HSEsol predicts that KGaSiSeS3 (space group P1) has a ΘD (elastic) of 209.7 K.

GGA-PBEsol gives ZnMgLi2Sb2 (space group No. 115) a ΘD (elastic) of 294.4 K.

SevenNet-0+D3(BJ) (machine-learned potential) predicts that HfH2SeS (space group No. 12) has a ΘD (elastic) of 246.8 K.

GGA-PBEsol gives SnRaCl3F3 (space group No. 1) a ΘD (elastic) of 160.4 K.

GGA-PBEsol predicts that Rh2ZrHfSb2 (space group No. 160) has a ΘD (elastic) of 324.4 K.

GGA-PBEsol gives GaPdSc (space group No. 187) a ΘD (elastic) of 315.6 K.

HSE gives AlZrB4 (space group No. 51) (2 + 2 superlattice) a ΘD (elastic) of 914.5 K.

GGA-PBEsol predicts that MgCd3S3Se (space group No. 160) has a ΘD (elastic) of 223.3 K.

LDA predicts that NaCaP (space group P-62m) has a ΘD (elastic) of 455.3 K.

GGA-PBEsol gives ZnHgCdTe3 (space group No. 8) a ΘD (elastic) of 168.0 K.

BEEF-vdW predicts that Tl3IBr2 (space group No. 71) has a ΘD (elastic) of 92.75 K.

AM05 predicts that Rb2CdF2Cl2 (space group I4/mmm) has a ΘD (elastic) of 201.3 K.

SevenNet-0 (machine-learned potential) predicts that Ta2V4AsP5 (space group Cm) has a ΘD (elastic) of 390.9 K.

EAM (force field) predicts that Ag3Cu2 (space group C2/m) has a ΘD (elastic) of 247.6 K.

HSE gives ZrRuSi2 (space group R-3m) a ΘD (elastic) of 456.9 K.

PET-OMat-S (machine-learned potential) gives ordered Ga0.8Al0.2P (space group No. 44) a ΘD (elastic) of 438.7 K.

GGA-PBEsol predicts that ThNa2K2S4 (space group No. 12) has a ΘD (elastic) of 226.1 K.

r²SCAN gives PbNb5 (space group No. 65) a ΘD (elastic) of 298.0 K.

GGA-PBEsol predicts that WTa7 (space group No. 65) has a ΘD (elastic) of 265.1 K.

GGA-PBEsol predicts that CuAlRu2 (space group No. 166) has a ΘD (elastic) of 407.0 K.

GGA-PBEsol gives AlPt2La2 (space group No. 71) a ΘD (elastic) of 207.9 K.

PET-MAD-S 1.6 (machine-learned potential) predicts that Ba2Mg2CuAg (space group Imma) has a ΘD (elastic) of 154.0 K.

GGA-PBEsol gives TaNb2V2Mo (space group Cmmm) a ΘD (elastic) of 316.2 K.

MACE-MPA-0 (machine-learned potential) gives CoGe4 (space group No. 68) (remark: doubtful) a ΘD (elastic) of 359.8 K.

GGA-PBEsol gives TiScP2 (space group No. 166) a ΘD (elastic) of 575.4 K.

GGA-PBEsol predicts that orthorhombic gallium(III) selenide (space group No. 44) has a ΘD (elastic) of 225.6 K.

r²SCAN predicts that Be4Li2NaKSb2P2 (space group No. 8) has a ΘD (elastic) of 379.2 K.

PET-OMat-S (machine-learned potential) predicts that B2NP (space group Pmc21) has a ΘD (elastic) of 1295 K.

GGA-PBEsol predicts that Ga3Mg (space group No. 123) has a ΘD (elastic) of 214.7 K.

GGA-PBEsol gives Li4Ge4AsP3 (space group No. 160) a ΘD (elastic) of 335.8 K.

GGA-PBEsol gives TiGe2O6 (space group P-31m) a ΘD (elastic) of 776.2 K.

GGA-PBEsol predicts that Li2GeSSe2 (space group Cmc21) has a ΘD (elastic) of 218.0 K.